DFT results

Mo1 S8 Sn1 Zr2 (C2/m, No. 12), neutral missing sulfur atom ($\mathrm{v_{S}}$) (next to 1 Sn and 2 Zr), 24-atom simulation cell / DFT-LDA / electronic density of states near the Fermi level (within about 0.4 eV): 0.381 states/eV per atom
Ag2 Au3 Zn2 (C2/m, No. 12) / MACE-MPA-0 (machine-learned potential) / B$_{0}$: 95 GPa